{"compound": "TaW", "space_group": "Fd-3m", "method": "r2SCAN meta-GGA", "shear modulus μ [GPa]": 75, "Young modulus [GPa]": 206}
{"compound": "HoS3Sc", "space_group": "Pnma", "method": "r2SCAN meta-GGA", "shear modulus μ [GPa]": 39, "Young modulus [GPa]": 102}
{"compound": "nickel(IV) oxide", "space_group": "C2/m", "method": "r2SCAN meta-GGA", "shear modulus μ [GPa]": 109, "Young modulus [GPa]": 277}
{"compound": "AcSn3", "space_group": "Pm-3m", "method": "DFT-LDA", "shear modulus μ [GPa]": 28, "Young modulus [GPa]": 73}
{"compound": "AgO2Y", "space_group": "P63/mmc", "method": "r2SCAN meta-GGA", "shear modulus μ [GPa]": 31, "Young modulus [GPa]": 84}
{"compound": "Ca3SnTe4", "space_group": "P4/mmm", "method": "r²SCAN+rVV10", "shear modulus μ [GPa]": 27, "Young modulus [GPa]": 67}
{"compound": "Ru3SnTa2TiW3", "space_group": "P4/nmm", "method": "r2SCAN meta-GGA", "shear modulus μ [GPa]": 120, "Young modulus [GPa]": 311}
{"compound": "BaCuFeO5Pr", "space_group": "P4mm", "method": "r²SCAN+U", "shear modulus μ [GPa]": 65, "Young modulus [GPa]": 168}
{"compound": "Cu6Hf2In3LiO12", "space_group": "P-31m", "method": "r2SCAN meta-GGA", "shear modulus μ [GPa]": 38, "Young modulus [GPa]": 104}
{"compound": "ScC", "space_group": "P-6m2", "method": "DFT (PBEsol)", "shear modulus μ [GPa]": 97, "Young modulus [GPa]": 242}
{"compound": "S4SeSn5", "space_group": "Ama2", "method": "r2SCAN meta-GGA", "shear modulus μ [GPa]": 14, "Young modulus [GPa]": 34}
{"compound": "Ag2AlBe6GaO10", "space_group": "P-3m1", "method": "r2SCAN meta-GGA", "shear modulus μ [GPa]": 93, "Young modulus [GPa]": 241}
{"compound": "MnGaN2", "space_group": "Pna21", "method": "r2SCAN meta-GGA", "shear modulus μ [GPa]": 56, "Young modulus [GPa]": 150}
{"compound": "CoFe2Ni", "space_group": "P2/m", "method": "r2SCAN meta-GGA", "shear modulus μ [GPa]": 89, "Young modulus [GPa]": 231}
{"compound": "Li2AgIn2AlTe6", "space_group": "I-42d", "method": "r2SCAN meta-GGA", "shear modulus μ [GPa]": 13, "Young modulus [GPa]": 35}
{"compound": "Al2CsCuTe4", "space_group": "Ama2", "method": "r²SCAN+rVV10", "shear modulus μ [GPa]": 8, "Young modulus [GPa]": 21}